DFT results

Y4BiTe3 (I4/mmm) by r2SCAN+D4 -> ΔEf -1.45 eV/atom
Ge3WO6 (C2/c, #15) by r2SCAN+rVV10 -> ΔEf -1.65 eV/atom
SnZnF4 (P-1, #2) by r2SCAN+rVV10 -> ΔEf -2.52 eV/atom
CdYCsSe3 (Cmcm, #63) by r2SCAN+rVV10 -> ΔEf -1.61 eV/atom
CsCu3TiSe4 (P21/m) by r²SCAN -> ΔEf -0.88 eV/atom
Ti2ZrN (Cmmm, #65) by r²SCAN -> ΔEf -1.11 eV/atom
Al2Nb3ZrC2 (P3m1, #156) by r²SCAN -> ΔEf -0.63 eV/atom
rocksalt lead monoselenide by HSE -> ΔEf -0.61 eV/atom; vs measured: formation enthalpy -0.51 eV/atom (298.15 K, mean of electrochemical cell and calorimetry values)
Rh6LaGe4 (P-6m2, #187) by r²SCAN -> ΔEf -0.79 eV/atom
MnY4S7 (Cm, #8) by r²SCAN -> ΔEf -2.16 eV/atom
ZrLa2S5 (Pnma, #62) by r²SCAN -> ΔEf -2.30 eV/atom
VTiLiO4 (Imma, #74) by r2SCAN+U -> ΔEf -2.84 eV/atom
ReNbSi (P-62m, #189) by r²SCAN -> ΔEf -0.56 eV/atom
AuZnRbS2 (Cmme, #67) by r²SCAN -> ΔEf -0.91 eV/atom
ZnCu3Mg2 (R-3m, #166) by r²SCAN -> ΔEf -0.18 eV/atom
Ta3O2 (Aem2, #39) by r2SCANh -> ΔEf -1.69 eV/atom
PtFe2 (I4_1/amd, #141) by r²SCAN -> ΔEf -0.22 eV/atom
Ba5Si8O21 (Cc), no spin by r²SCAN -> ΔEf -3.19 eV/atom
Bi2FeO6 (P42/mnm) by r²SCAN -> ΔEf -1.13 eV/atom
La3Te2S (P-3m1) by GGA-PBEsol -> ΔEf -1.79 eV/atom
GdGa (Cmcm) by r²SCAN -> ΔEf -0.70 eV/atom
PbRb2O3 (Pnma, #62) by r²SCAN -> ΔEf -1.35 eV/atom
MgRb2Te2 (Ibam, #72) by r2SCAN+rVV10 -> ΔEf -1.25 eV/atom
CoFeB3 (Cmcm, #63) by r²SCAN -> ΔEf -0.10 eV/atom
Sb2SeS2 (P21/m), no spin by HSE06+D3 -> ΔEf -0.21 eV/atom
ZnSnAsP (I212121) by r2SCAN+rVV10 -> ΔEf -0.25 eV/atom
Fe2Ba3O6 (I4/mmm, #139) by r²SCAN -> ΔEf -2.44 eV/atom
In7Bi (Fm-3m) by r²SCAN -> ΔEf 0.03 eV/atom
Sn2ZrO6 (P4_2/mnm, #136) by r²SCAN -> ΔEf -2.45 eV/atom
CaNi2Al (Fm-3m) by r²SCAN -> ΔEf -0.11 eV/atom
BeHg3S4 (I-42m, #121) by r2SCAN+rVV10 -> ΔEf -0.44 eV/atom
CrTi2O5 (P-1) by r2SCAN+U -> ΔEf -2.97 eV/atom